Computed values

## a-InGaZnO₄ at a low density of 5.53 g/cm³, In atom (with a share of the trapped electrons; neighbours O at 2.09, 2.12, 2.14 and 2.23 Å; nearest metal In at 2.77 Å; 5.63 Å from the defect) at interstitial H (charge -1; as a hydroxyl; nearest metals Zn at 2.4 Å, Zn at 2.4 Å, Ga at 2.5 Å, In at 2.9 Å and Ga at 2.9 Å)
r2SCAN results
remark: a learned potential made the glass; metals trap two of the electrons, and in HSE06 such forms are almost never as stable as charge +1; includes a lasting rearrangement of the glass
gain of s electrons in the atom's sphere (relative to the same atom without the defect): 0.07

## monoclinic HfO2 (P21/c), Al on Hf's site next to interstitial H, charge +1, spin 1/2, about C1 symmetry, nucleus: O with 3 Hf at 2.13 to 2.20 Å, with the most spin
r2SCAN on HSE06 geometries results
remark: a lower, rearranged state exists
quadrupole coupling eQVzz/h of ¹⁷O: -10.4 MHz
net spin on the atom (in its Voronoi cell): 0.660 electrons

## amorphous SiO₂ with 4.1×10¹⁴ OH/cm², reaction MoOF4 → MoOF3* + F* (opening one of the surface's Si-O bonds), 1.45 nm² cell, gas at 10 Pa
transition-state theory on HSE06-D3(BJ)//r2SCAN+rVV10 results
remark: r2SCAN+rVV10 missed its lab check on sticking probabilities; one patch of a glass that a learned potential made; the product can fall back, so it assumes a further step that takes 1 s; the slab has a lower form; with estimated vibrations
log10 of the net rate per site in s⁻¹, ignoring competing reactions (150 °C): 0.8
log10 of the net rate per site in s⁻¹, ignoring competing reactions (250 °C): -0.7
log10 of the net rate per site in s⁻¹, ignoring competing reactions (350 °C): -2.8
log10 of the net rate per site in s⁻¹, ignoring competing reactions (450 °C): -4.3

## vapor-phase Os(OH)₄ splitting into neutral Os(OH)₃ and OH fragments
B2GP-PLYP-D3(BJ)//ωB97X-D3(BJ) results
remark: not checked against measurements; a ground state's spin is unsure
bond dissociation energy at 0 K: 3.13 eV

## amorphous In-Ga-Zn oxide (In:Ga:Zn = 1:1:2), O atom (bonded to 1 In, 1 Ga and 2 Zn at 1.86 to 2.24 Å), defect-free, quenched sample 5
HSE06 on r2SCAN geometries results
remark: such values missed their lab check; a learned potential made the glass
quadrupole coupling C_Q of ¹⁷O: 3.61 MHz

## Sc/V co-doped tetragonal ZrO₂ (P42/nmc) with 9.38% Sc and 9.38% V on the cation sites, stress-free, one quasi-random Zr26Sc3V3O64 cell
r2SCAN results
remark: not checked against measurements; the cell is held, and may deform if free
mean optical permittivity: 5.17

## bare (100)-oriented silicon surface with asymmetric dimers in a primitive (2×2) pattern, C atom (bonded to 2 H, C and Ga; C-C 1.53 Å, C-Ga 2.00 Å; one of 2 alike) of intact adsorbed GaEt3, coverage 0.85 per nm²
PBEsol ΔSCF on r2SCAN+rVV10 geometries results
remark: its lab check passed, but had no case like this; at best metastable, as a reacted form is lower
core-level C 1s binding energy (from the vacuum level of the adsorbate-free surface, calibrated to one measured line): 288.17 eV

## bare Mo(110), reaction Ru(EtCp)2 → C14H17Ru* + H* (by C-H scission; Ru(EtCp)2 = bis(ethylcyclopentadienyl)ruthenium), 1.12 nm² cell, gas at 10 Pa
transition-state theory on optB88-vdW//r2SCAN+rVV10 results
remark: r2SCAN+rVV10 missed its lab check on sticking probabilities; crowded by its periodic images; the adsorbed molecule has a nearly broken bond
log10 of the net rate per site in s⁻¹, ignoring competing reactions (150 °C): 4.2
log10 of the net rate per site in s⁻¹, ignoring competing reactions (250 °C): 4.1
log10 of the net rate per site in s⁻¹, ignoring competing reactions (350 °C): 4.1
log10 of the net rate per site in s⁻¹, ignoring competing reactions (450 °C): 4.1

## α-trisilicon tetranitride (P31c), Br on the N site, on the 6c site with 3 Si neighbours at a mean 1.73 Å
HSE06 results
remark: a charge may not be stable; the host's gap may be too narrow
transition level above valence band (0/-1): 3.67 eV
transition level below conduction band (0/-1): 2.46 eV
transition level above valence band (-1/-2): 3.82 eV
transition level below conduction band (-1/-2): 2.31 eV

## SiCl₄ on wurtzite-type ZnO(101̄0) bearing 3.0 singly coordinated OH, 3.0 bridging OH and 3.0 molecular H₂O per nm², coverage 0.75 per nm², reacted: split into SiOHCl3 (with OH from the surface, unbound) and Cl (on Zn), 1 Si-Cl bond opened
RPBE-D3//r2SCAN+rVV10 results
remark: not checked against measurements; other products may be lower
reactive adsorption energy from the gas (negative if exothermic): -1.54 eV

## pre-abstraction complex for MoO₂I₂ + H → MoO₂I + HI (gas phase), doublet
PW6B95-D3(BJ)//ωB97X-D3(BJ) results
remark: not checked against measurements
enthalpy at 298 K relative to the separated reactants: -57.8 kJ/mol

## gas-phase dissociation GaH2(OMe)⁺ → GaH(OMe) + H⁺
ωB97M-V//ωB97X-D3(BJ) results
remark: not checked against measurements
dissociation energy at 0 K: 7.46 eV

## an isolated pair of neutral Br and Rh atoms, lowest electronic state found, relative to the separate atoms
scalar-relativistic LDA results
remark: not checked against measurements
interaction energy (0.9 Å apart): 284.4 eV
interaction energy (1 Å apart): 174.9 eV
interaction energy (1.1 Å apart): 107.1 eV
interaction energy (1.2 Å apart): 65.08 eV
interaction energy (1.3 Å apart): 39.09 eV
interaction energy (1.4 Å apart): 22.77 eV

## H at an interstitial site in amorphous In-Ga oxide (In:Ga = 1:5 at. ratio), charge -1, with H bonded to Ga at 1.55 Å, and 2.62 Å from the nearest O
r2SCAN results
remark: a learned potential made the glass; this method's wavenumbers just missed their lab check
highest harmonic wavenumber of H: 1989 cm-1
Bader charge of H: -0.39 e

## C₂H₄ adsorbed on Al-terminated γ-TiAl(110)
r2SCAN+rVV10//rev-vdW-DF2 results
remark: the same calculation in rev-vdW-DF2 missed its lab check on binding energies; the slab's lower magnetic state isn't used
harmonic free energy of adsorption at 10 Pa (200 °C): 0.80 eV
harmonic free energy of adsorption at 10 Pa (300 °C): 1.06 eV
harmonic free energy of adsorption at 10 Pa (400 °C): 1.31 eV

## aqueous cleavage of the Si-F bond of Si(OSiH3)(OH)2-F (a cluster model of fluorinated SiO2) by OH⁻, 3 further explicit waters, etchant at 1 mol/L, associative path
DLPNO-CCSD(T)/CBS//B3LYP-D4 plus ωB97M-V/SMD solvation results
remark: this method missed its lab check; the change with temperature is unreliable
log10 of the Eyring rate per bond in s⁻¹ (80 °C, 1 mol/L of etchant): 4.5

## gas-phase dissociation SiH(NEt2) → Si(NEt2) + H
r2SCAN-D4//ωB97X-D3(BJ) results
remark: not checked against measurements
bond dissociation energy at 0 K: 3.07 eV

## amorphous ternary oxide containing gallium and zinc in a mole ratio of 1 to 1, Zn atom (bonded to 4 O; 3.38 Å from the defect) at an O vacancy (charge +2; the missing O was bonded to 2 Ga and 1 Zn; nearest metals Ga at 1.9 Å, Ga at 2.0 Å, Zn at 2.2 Å, Zn at 3.1 Å and Ga at 3.2 Å)
HSE06 on r2SCAN geometries results
remark: such values missed their lab check; a learned potential made the glass
quadrupole coupling C_Q of ⁶⁷Zn: -18.3 MHz

## amorphous Ga₂O₃, O atom (bonded to 3 Ga; 3.09 Å from the defect) (the lower in shift of 2 such) at an O vacancy (charge +2; the missing O was bonded to 3 Ga; nearest metals Ga at 2.6 Å, Ga at 2.8 Å, Ga at 2.8 Å, Ga at 3.0 Å and Ga at 3.2 Å)
r2SCAN results
remark: not checked against measurements; a learned potential made the glass; without the cell's charged background, about 0.2 eV higher per unit of positive charge; with the core hole its sign may differ
initial-state O 1s binding-energy shift (relative to its element's mean in the defect-free film): 0.41 eV
initial-state O 1s binding-energy shift (relative to the same atom without the defect): 0.21 eV

## hexagonal close-packed ruthenium (0001) with 4.0 × 10¹⁸ chlorine atoms per m², deposited randomly and annealed, mean of 2 samples, 101 Å² surface cell
r2SCAN + Boltzmann transport results
remark: this method missed its lab check; the samples are probably one ordered structure
diffuseness 1 - p of electron scattering (share of drift momentum lost, 0 if specular): 0.412
added resistivity times thickness per surface of a thick film: 2.95 μΩ cm nm

## initially unpassivated, dimerized diamond (100) in the symmetric (2×1) structure, after adsorbing 19.8 hydrogen atoms per nm², 1.01 nm² cell
HSE06//r2SCAN+rVV10 results
remark: a rebuilt layer, which a real surface needn't reach; r2SCAN+rVV10 missed its lab check on level shifts; r2SCAN+rVV10's magnetism here may be an artefact
highest occupied level of the slab (relative to vacuum): -4.76 eV
lowest unoccupied level of the slab (relative to vacuum): -0.52 eV

## HCOOH* dissociation into HCO* and OH* on Rh(111) with 3.0 preadsorbed CH₂CHCH₂ per nm², 1.01 nm² cell
RPBE//rev-vdW-DF2 results
remark: not checked against measurements
reaction energy (each species adsorbed separately): 0.30 eV

## a-In–Ga–Zn–O with cation ratio In:Ga:Zn = 2:2:1, O atom (bonded to 1 In, 1 Ga and 1 Zn at 1.80 to 2.08 Å), defect-free, quenched sample 8
HSE06 on r2SCAN geometries results
remark: such values missed their lab check; a learned potential made the glass
quadrupole coupling C_Q of ¹⁷O: 5.23 MHz

## fluorinated monoclinic ZrO2(001), with 7.5 bridging F per nm², after adsorbing 0.9 HF per nm², 1.07 nm² cell
HSE06//r2SCAN+rVV10 results
shift of the vacuum level from the unmodified surface (against the potential deep in the slab): 0.07 eV